Calculated properties

Task: estimate the AM05 result for Pt3Ir2CuAl6 in Cmmm (remark: doubtful: it includes the strain energy of another functional's geometry).
Answer: ΔH<sub>f</sub> -0.82 eV atom⁻¹

Q: What does DFT-PBEsol give for WIr<sub>2</sub>Co in No. 40?
A: The ΔH<sub>f</sub> is -0.27 eV atom⁻¹.

Task: estimate the DFT-HSE06 result for Ca<sub>2</sub>LiZn<sub>3</sub>Al<sub>4</sub> in No. 115 (remark: doubtful: it includes the strain energy of another functional's geometry).
Answer: ΔH<sub>f</sub> -0.20 eV atom⁻¹

Task: estimate the SevenNet-0 (machine-learned potential) result for CrTiNbN3 in I4mm (remark: not the ground state).
Answer: ΔH<sub>f</sub> -1.06 eV atom⁻¹